Computed values

| compound | symmetry | case | functional | remark | result |
|---|---|---|---|---|---|
| GaAlSb2 | P-4m2 | vanadium incorporated on the Al sublattice, ordered alloy | hybrid DFT (HSE06) | this method missed its lab check | highest stable charge 0.00 e; lowest stable charge -1 e |
| Ge4Se3S | P-1 | P incorporated on the Ge sublattice, chemically ordered alloy, 2i lattice site, coordination shell of 1 S and 2 Se with mean radius 2.53 Å | hybrid DFT (HSE06) | this method missed its lab check | highest stable charge 1 e; lowest stable charge -1 e |
| α-germanium(II) selenide | - | Gd incorporated on the Ge sublattice | r2SCAN+rVV10 with HSE06 band edges | a further charge may be stable; this method missed its lab check | highest stable charge 1 e; lowest stable charge 0.00 e |
| cubic lanthanum sesquioxide | Ia-3 | Hf incorporated on the La sublattice, site 8a, first coordination shell 6 × O, average site–O distance 2.45 Å | r2SCAN with HSE06 band edges | a lower state may be missing; a further charge may be stable; this method missed its lab check | highest stable charge 1 e |
| Al4Sb3As | P-43m | Zr incorporated on the Al sublattice, ordered alloy | DD-RSH-CAM | a further charge may be stable; this method missed its lab check | highest stable charge 1 e; lowest stable charge 0.00 e |
| GaAl3P4 | P-43m | Ba incorporated on the Al sublattice, ordered alloy | r2SCAN with HSE06 band edges | a further charge may be stable; this method missed its lab check | highest stable charge 0.00 e; lowest stable charge -1 e |
| YAG (yttrium aluminium garnet) | Ia-3d | Pd incorporated on the Y sublattice | r2SCAN with HSE06 band edges | the carriers may be the host's own; a charge may not be stable | highest stable charge 2 e; lowest stable charge -3 e |
| tetragonal PbTiO3 | P4mm | Bi on Ti's site | hybrid DFT (HSE06) | this method missed its lab check | highest stable charge 1 e; lowest stable charge -1 e |